Simulation summary

## Ca3GaN3 [P63/m]
DFT (r2SCAN) results
highest phonon frequency: 672 cm-1
highest longitudinal phonon frequency at gamma: 672 cm-1
mean phonon frequency: 307 cm-1
Debye temperature of the mean phonon frequency: 588 K
widest phonon gap: 103 cm-1
zero point energy: 57.0 meV/atom